Simulation summary

According to DFT (r2SCAN), Cs<sub>2</sub>Fe<sub>2</sub>O<sub>3</sub>F<sub>2</sub> [R32] has a calculated direct gap E<sub>g</sub>^dir of 2.71 eV.
At the hybrid DFT (HSE06) level, K2NaCrF6 [Fm-3m] shows a calculated direct gap E<sub>g</sub>^dir of 5.99 eV.
According to DFT (r2SCAN), perovskite bismuth indate [Pna2<sub>1</sub>] has a calculated direct gap E<sub>g</sub>^dir of 3.58 eV.
According to hybrid DFT (HSE06), RbNi3O6 [C2/m] has a calculated direct gap E<sub>g</sub>^dir of 2.25 eV.
At the hybrid DFT (HSE06) level, vanadium monoxide (VO) [P-62m] shows a calculated direct gap E<sub>g</sub>^dir of 1.50 eV and a density of 5.26 g/cm^3. In the lab, VO (Fm-3m) shows a density of 5.6 g/cm³.
According to hybrid DFT (HSE06), K<sub>2</sub>AgAuS<sub>2</sub> [Pmma] has a calculated direct gap E<sub>g</sub>^dir of 3.06 eV.
At the DFT (r2SCAN) level, Ba3Cd2O3S2 [R3m] shows a calculated direct gap E<sub>g</sub>^dir of 2.57 eV.
According to DFT (PBE), magnesium tellurite (MgTeO<sub>3</sub>) [P-31m] has a calculated direct gap E<sub>g</sub>^dir of 3.98 eV.